- Ti2ReB2 (titanium rhenium boride) (P4/mbm, no. 127), (201) facet: DFT-r2SCAN surface formation energy 3.38 J m-2
- W-Fe compound W3Fe (P4/mmm, no. 123): DFT-r2SCAN (remark: the magnetic order is undecided) maximum on-site magnetic moment 2.71 Bohr magnetons, magnetisation μ0M 0.51 T, magnitude of the spin polarisation P at the Fermi energy 2 %
- Dy2FeSi2 (dysprosium iron silicide) (C2/m, no. 12): DFT-r2SCAN (remark: 4f levels left out) calculated bandgap 0.00 eV
- MgSnP2 (magnesium tin phosphide) (I-42d, no. 122): DFT-r2SCAN ΔEf -0.41 eV atom⁻¹
- SmNiGa4 (Cmcm): DFT-PBEsol G-modulus 52 GPa, Young's modulus of elasticity 132 GPa
- LaGaTe2 (lanthanum gallium telluride) (R-3m, no. 166): r2SCAN+rVV10 average volume per atom 33.9 Å³/atom
- Cs2WSe4 (cesium tungsten selenide) (Pnma, no. 62), (001) facet: r2SCAN+rVV10 surface formation energy 0.19 J m-2
- Ba-Ni-Zn compound BaNiZn2 (Cmcm, no. 63), (112) facet, non-spin-polarized: DFT-r2SCAN surface formation energy 0.74 J m-2
- YCuI (yttrium copper iodide) (P-3m1, no. 164): r2SCAN+rVV10 average volume per atom 27.4 Å³/atom
- strontium bromide (SrBr2) (Pnma, no. 62): DFT-r2SCAN crystal density 3.90 g/cc, signed distance to the hull of all other phases (positive above) -829 meV per atom, cohesive energy of the solid 3.91 eV atom⁻¹; vs measured: SrBr2 (P4/n): cohesive energy 264.7 kcal/mol; SrBr2 (tetragonal, P4/n): density 4.216 g/cm³ (298 K)
- FeCoSi (Pnma): DFT-r2SCAN average volume per atom 11.0 Å³/atom
- pyrochlore calcium pyrotantalate: DFT-HSE06 calculated Eg^dir 3.79 eV, calculated E_gap with SO coupling 3.75 eV